Computed values

When neutral silicon on the aluminum site (Si_Al) (6-fold site) in sillimanite (Al2SiO5) (32-atom simulation cell) is calculated with DFT (r2SCAN), the mean outward NN displacement Δr around the defect is -0.064 Å and the largest displacement magnitude among host-lattice atoms is 0.087 Å. When a neutral carbon vacancy defect (Vac_C) in MgCNi3 in Pm-3m, #221 (35-atom simulation cell) is calculated with DFT (PBE), the mean outward NN displacement Δr around the defect is -0.064 Å and the largest displacement magnitude among host-lattice atoms is 0.090 Å. We ran DFT (PBE) on a neutral nitrogen vacancy defect (Vac_N) (next to 4 Si) in GeSi5N8 in R-3m, #166 (28-atom simulation cell) and found that its mean outward NN displacement Δr around the defect is 0.033 Å and its largest displacement magnitude among host-lattice atoms is 0.052 Å. When neutral mercury on the zinc site (Hg_Zn) (site 2 of 3) in Hg2Zn3S5 in Cm, #8 (30-atom simulation cell) is calculated with DFT (PBEsol), the mean outward NN displacement Δr around the defect is 0.168 Å and the largest displacement magnitude among host-lattice atoms is 0.174 Å. We ran DFT (PBE) on a neutral nitrogen vacancy defect (Vac_N) (next to 1 Al, 2 In and 1 Sc) in ScInAl2N4 in Pm, #6 (32-atom simulation cell) and found that its mean outward NN displacement Δr around the defect is 0.013 Å and its largest displacement magnitude among host-lattice atoms is 0.432 Å. When a neutral hafnium vacancy defect (Vac_Hf) (8-fold site) in Hf3TiO8 in I-42m, #121 (24-atom simulation cell) is calculated with DFT (PBEsol), the mean outward NN displacement Δr around the defect is 0.208 Å and the largest displacement magnitude among host-lattice atoms is 0.446 Å. We ran DFT (PBEsol) on a neutral sulfur vacancy defect (Vac_S) in Cd2SSe in P3m1, #156 (36-atom simulation cell) and found that its mean outward NN displacement Δr around the defect is -0.232 Å and its largest displacement magnitude among host-lattice atoms is 0.733 Å. When a neutral silicon vacancy defect (Vac_Si) (site 1 of 5) in CSi5 in P3m1, #156 (24-atom simulation cell) is calculated with DFT (PBEsol), the mean outward NN displacement Δr around the defect is -0.379 Å and the largest displacement magnitude among host-lattice atoms is 0.447 Å. We ran DFT (r2SCAN) on a neutral nitrogen vacancy defect (Vac_N) in TaNbCN in R3m, #160 (28-atom simulation cell) and found that its mean outward NN displacement Δr around the defect is -0.050 Å and its largest displacement magnitude among host-lattice atoms is 0.083 Å. When a neutral Si-on-C antisite (site 2 of 2) in Si6GeC5 in P31m (36-atom cell) is calculated with DFT (r2SCAN), the mean outward NN displacement Δr around the defect is 0.258 Å and the largest displacement magnitude among host-lattice atoms is 0.313 Å. We ran DFT (PBE) on a neutral silicon vacancy defect (Vac_Si) (8-fold site) in BaMg4Si3 in P4/mmm, #123 (32-atom simulation cell) and found that its mean outward NN displacement Δr around the defect is -0.032 Å and its largest displacement magnitude among host-lattice atoms is 0.034 Å. We ran DFT (PBE) on a neutral cadmium vacancy defect (Vac_Cd) in AgCd2CCl in Pm, #6 (30-atom simulation cell) and found that its mean outward NN displacement Δr around the defect is 0.307 Å and its largest displacement magnitude among host-lattice atoms is 0.758 Å. We ran DFT (PBEsol) on a neutral barium vacancy defect (Vac_Ba) (site 2 of 3) in Ba2TaSnO6 in P4/mmm, #123 (40-atom simulation cell) and found that its mean outward NN displacement Δr around the defect is 0.029 Å and its largest displacement magnitude among host-lattice atoms is 0.092 Å. We ran DFT (PBE) on neutral germanium on the tellurium site (Ge_Te) (site 2 of 2) in Cu2CdGeTe4 in C2, #5 (biaxial ε∥ = +0.75% on (110), 32 atoms/cell) and found that its mean outward NN displacement Δr around the defect is -0.170 Å and its largest displacement magnitude among host-lattice atoms is 0.300 Å. We ran DFT (PBEsol) on a neutral Sr vacancy in SrZn2P2 in P-3m1 (30-atom cell) and found that its mean outward NN displacement Δr around the defect is 0.008 Å and its largest displacement magnitude among host-lattice atoms is 0.039 Å. We ran DFT (PBE) on a neutral manganese vacancy defect (Vac_Mn) in MnZn3 in P4/mmm, #123 (32-atom simulation cell) and found that its mean outward NN displacement Δr around the defect is -0.030 Å and its largest displacement magnitude among host-lattice atoms is 0.056 Å.